Calculated properties

With rev-vdW-DF2, we obtain for the band of the symmetric C-H stretch of CH2 bonded to C and Si (one mode per cell) at the reacting site before the step O-H* + O-Si(nPr)Cl2* → (O)2Si(nPr)Cl* + HCl (earlier: Si(nPr)Cl3 binds at O-H and loses Cl as HCl) on amorphous SiO2 with 4.1 OH per nm² (1.5 nm² cell) (remark: not checked against measurements; one small patch, and a learned potential made the glass) an IR intensity per cell with the field normal to the surface of 0.0 km/mol.